DFT results

Compound & Symmetry & Case & Functional & Remark & Result \\
\hline
amorphous SiO2 with 4.1 F per nm² & - & etch step (*O)SiF3 + HF(g) → *OH + SiF4(g) (HF breaking the last Si-O back bond; once the site has reacted with 1 HF), at the Si that starts bonded to F at 1.56, F at 1.57, F at 1.57 and O at 1.61 Å, whose 1.61 Å bond breaks, 1.45 nm² cell & r2SCAN+rVV10 & this method missed its lab check on barriers; one patch of a glass that a learned potential made; one site of one small amorphous model; the surface is metastable, as it has a lower form & E(TS) − E(adsorbed reactants) 0.97 eV; transition-state energy relative to the separated reactants 0.71 eV; reverse activation energy relative to the adsorbed products 1.24 eV \\
polar orthorhombic (Pca21) HfO2 with Mg on 3.12% of the cation sites and compensating vacancies on 1.56% of the O sites & - & clamped to the polar phase's (001) plane at +1% biaxial strain, in its own lowest orientation, one quasi-random Hf31MgO63 cell & r2SCAN+rVV10 & not checked against measurements & total energy difference with respect to the Pca2_1 ferroelectric film -5.9 meV per formula unit \\
4H-CSi & P6$_{3}$mc & complex formed by a Si vacancy and a C vacancy (V$_{\mathrm{Si}}$–V$_{\mathrm{C}}$), hexagonal Si site plus cubic (k) C site, M(q = +1) = 1 μ_B, M(q = 0) = 2 μ_B & HSE06 hybrid DFT & the spin is unsure; may be a broken-symmetry spin state; such energies were too low in their lab check & vertical PL energy, conduction band electron captured by the defect at q = +1 1.84 eV; vertical photoionisation energy for electron release from charge state 0 2.37 eV; vertical photoluminescence energy for hole capture at charge 0 0.77 eV; E$_{opt}$ (vertical), hole photoionization to the valence band from charge +1 1.30 eV \\
CoSi & P213 & Pt on Co's site & r2SCAN + defect scattering theory & not checked against measurements; only the initial slope, as a whole at.% may add far less; may not be converged with the cell's size & dilute-limit defect resistivity per at.% 47.5 μΩ cm per at.% \\